{"compound": "Eu3Mg2Cu2P4", "space_group": "P-3m1", "method": "DFT (PBEsol)", "c13 [GPa]": 43.44, "c33 [GPa]": 103.1, "c44 [GPa]": 57.50, "largest on-site spin moment [μ_B]": 6.771, "Poisson's ratio (Voigt–Reuss–Hill average)": 0.216, "longitudinal wave velocity of the polycrystalline aggregate [km s⁻¹]": 4.949}
{"compound": "Pb2SnS2Se", "space_group": "P3m1", "method": "optPBE-vdW", "c13 [GPa]": 30.45, "c33 [GPa]": 56.33, "c44 [GPa]": 29.67, "Poisson's ratio (Voigt–Reuss–Hill average)": 0.264, "longitudinal wave velocity of the polycrystalline aggregate [km s⁻¹]": 3.347, "transverse acoustic velocity vT in polycrystalline form [km s⁻¹]": 1.894}
{"compound": "ScRhCu2", "space_group": "P4/mmm", "method": "HSE06 hybrid DFT", "c13 [GPa]": 103.6, "c33 [GPa]": 196.7, "c44 [GPa]": 85.14, "Poisson's ratio (Voigt–Reuss–Hill average)": 0.315, "longitudinal wave velocity of the polycrystalline aggregate [km s⁻¹]": 5.188, "transverse acoustic velocity vT in polycrystalline form [km s⁻¹]": 2.698}
{"compound": "Cu3TaS3Se", "space_group": "R3m", "method": "DFT (PBEsol)", "c13 [GPa]": 31.30, "c33 [GPa]": 73.49, "c44 [GPa]": 35.52, "Poisson's ratio (Voigt–Reuss–Hill average)": 0.242, "longitudinal wave velocity of the polycrystalline aggregate [km s⁻¹]": 3.819, "transverse acoustic velocity vT in polycrystalline form [km s⁻¹]": 2.227}
{"compound": "Sc2MnOs2Sn", "space_group": "P-3m1", "method": "DFT (PBEsol)", "c13 [GPa]": 98.76, "c33 [GPa]": 272.2, "c44 [GPa]": 71.97, "largest on-site spin moment [μ_B]": 3.101, "Poisson's ratio (Voigt–Reuss–Hill average)": 0.295, "longitudinal wave velocity of the polycrystalline aggregate [km s⁻¹]": 4.906}
{"compound": "Zn7SeTe6", "space_group": "R3m", "method": "DFT (PBEsol)", "c13 [GPa]": 30.03, "c33 [GPa]": 96.10, "c44 [GPa]": 21.52, "Poisson's ratio (Voigt–Reuss–Hill average)": 0.295, "longitudinal wave velocity of the polycrystalline aggregate [km s⁻¹]": 3.851, "transverse acoustic velocity vT in polycrystalline form [km s⁻¹]": 2.075}
{"compound": "WSi", "space_group": "P4/nmm", "method": "r2SCAN meta-GGA", "c13 [GPa]": 176.6, "c33 [GPa]": 458.1, "c44 [GPa]": 221.0, "Poisson's ratio (Voigt–Reuss–Hill average)": 0.221, "longitudinal wave velocity of the polycrystalline aggregate [km s⁻¹]": 6.247, "transverse acoustic velocity vT in polycrystalline form [km s⁻¹]": 3.741}
{"compound": "TiIrRhIn", "space_group": "I-4m2", "method": "HSE06 hybrid DFT", "c13 [GPa]": 171.8, "c33 [GPa]": 335.2, "c44 [GPa]": 111.9, "Poisson's ratio (Voigt–Reuss–Hill average)": 0.299, "longitudinal wave velocity of the polycrystalline aggregate [km s⁻¹]": 5.368, "transverse acoustic velocity vT in polycrystalline form [km s⁻¹]": 2.875}